Simulation summary

According to linear response in r2SCAN, Si₃B₁₁ in Cm (spin-orbit: if heavy) has an electron-phonon coupling parameter λel-ph of 0.53.